First-principles data

FePt(101) (P4/mmm) on MgSb2O6(001) (P42/mnm)
functional: r2SCAN+rVV10 with HSE06 band edges
remark: this method failed a lab check: a barrier's change between two metals on one substrate
electron barrier: 0.81 eV
hole barrier: 2.46 eV